Simulation summary

r²SCAN run on KEuCu2F8 (I422) finished: magnetic moment per atom = 0.67 μ_B/atom
r²SCAN run on Y4Mg3 (P6/mmm) finished: worst-axis resistivity scaling figure of merit ρ_0 × λ = 15.9 ×10⁻¹⁶ Ω m²
r²SCAN+rVV10 run on Rb2K2P3 (Cmcm, #63) finished: calculated min. direct gap = 0.28 eV
r²SCAN run on Ba3Pd2Ge4 (C2/m, #12) finished: mean ε2 over 800–2500 nm (interband only, no Drude term) = 17
r²SCAN run on La6MoO12 (R-3, #148) finished: hole effective mass in the ab plane = 4.5 mₑ, m_h* (∥ c) = 10 mₑ
r²SCAN run on Ca3Mg11 (Immm) finished: worst-axis resistivity scaling figure of merit ρ_0 × λ = 18.0 ×10⁻¹⁶ Ω m²
r²SCAN+rVV10 run on K2HfBr5Cl (I4mm) finished: Hf–Cl nearest-neighbor distance = 2.43 angstrom, Hf–Br nearest-neighbor distance = 2.60 angstrom, K–Br nearest-neighbor distance = 3.65 angstrom
HSE run on Ba2InIrO6 (C2/m, #12) finished: smallest principal electron effective mass = 1.3 mₑ, electron effective mass for density of states calculations = 2.3 mₑ, N_C (300 K) = 8.9e+19 cm⁻³, effective hole mass = 8.8 mₑ, smallest eigenvalue of the hole effective mass tensor = 7.2 mₑ, largest eigenvalue of the hole effective mass tensor = 11 mₑ